First-principles data

compound & space group & theory & remark & formation energy [eV/atom] \\
\hline
MgGaAs & C2 & DFT-LDA & doubtful: it includes the strain energy of another functional's geometry & -0.33 \\